trigonal HgSbAs [P3m1, no. 156], (11-20) face, 9.9 Å film by HSE06 hybrid DFT → calculated energy gap 0.75 eV
orthorhombic CsCNSe [Pnma, no. 62], (010) face, 12.7 Å film by HSE06 hybrid DFT → EA 1.12 eV
tetragonal HfCs2BrI5 [I4mm, no. 107], neutral interstitial hafnium (Hf_i), 36-atom cell by HSE06 hybrid DFT → calculated widest band gap in the vicinity of the Fermi level 0.889 eV, total spin moment per cell 2 Bohr magnetons, max. atomic spin moment ms 0.618 Bohr magnetons
hexagonal Pb3Zr5Se [P6_3/mcm, no. 193], tellurium on the selenium site (Te_Se), 1 in 4 by HISS → DOS within ~0.4 eV of EF 0.324 states/eV per atom